Computed values

PNO (I212121), +0.8% uniaxial strain along [100]; PET-OMat-S (machine-learned potential); strain energy per atom: 0.239 meV atom⁻¹; uniaxial normal stress (compression negative): 0.735 GPa
CaSnS2 (P4/mmm), -3% biaxial strain in the (001) plane; BEEF-vdW; strain energy per atom: 20.63 meV atom⁻¹; ⟨σ∥⟩ (tension positive): -4.713 GPa
tetragonal lead diselenide (PbSe2) (I4/mcm), biaxial ε∥ = -0.75%, (001) plane; GFN1-xTB (tight binding); strain energy per atom: 1.178 meV atom⁻¹; ⟨σ∥⟩ (tension positive): -1.063 GPa
monoclinic Zn3SSeTe (Cm), shear strain of +3.38% between the [001] and [010] directions; r²SCAN; strain energy per atom: 3.397 meV atom⁻¹; shearing stress (τ): 1.376 GPa
Ca3MgO4 (Cmmm), +1.6% uniaxial strain along [001]; r²SCAN; strain energy per atom: 1.943 meV atom⁻¹; uniaxial normal stress (compression negative): 3.038 GPa
Ga2AsSb (P3m1), +1.2% uniaxial strain along [11-20]; HSE; strain energy per atom: 1.317 meV atom⁻¹; uniaxial normal stress (compression negative): 1.283 GPa
tetragonal zinc indium selenide (ZnIn2Se4) (P-42m), biaxial ε∥ = -2%, (001) plane; PET-OMat-S (machine-learned potential); strain energy per atom: 3.293 meV atom⁻¹; ⟨σ∥⟩ (tension positive): -0.953 GPa
trigonal Mg2H2O3 (P-3m1), ε_[11-20] = -3%, uniaxial; DFT-LDA; strain energy per atom: 5.186 meV atom⁻¹; uniaxial normal stress (compression negative): -6.833 GPa
monoclinic Au2N2C2SO (Pm), biaxially strained by +3% in the (001) plane, cell otherwise fixed; r2SCAN+D3(BJ); strain energy per atom: 2.841 meV atom⁻¹; ⟨σ∥⟩ (tension positive): 0.786 GPa
4H-germanium (P63/mmc), biaxial ε∥ = +3.6%, (11-20) plane; HSE12s; strain energy per atom: 32.71 meV atom⁻¹; ⟨σ∥⟩ (tension positive): 5.511 GPa
cubic HfPtSi (hafnium platinum silicide) (F-43m), ε_[001] = +2%, uniaxial; GGA-PBEsol; strain energy per atom: 3.068 meV atom⁻¹; uniaxial normal stress (compression negative): 2.791 GPa
triclinic Sn2CdMgP2As2 (P1), ε_[100] = +1.5%, uniaxial; r²SCAN; strain energy per atom: 0.939 meV atom⁻¹; uniaxial normal stress (compression negative): 0.767 GPa